## transition state for P diffusion into Si/Ti-terminated Ti5Si3(0001), 2.1 P atoms/nm², between its most stable site up to 2.15 Å deep and that 2.15 to 4.3 Å deep
rev-vdW-DF2 results
height of P above the clean surface's top atoms: -2.61 Å
distance from P to the nearest Ti: 2.28 Å
distance from P to the nearest Si: 2.77 Å
Bader charge of P: -1.27 e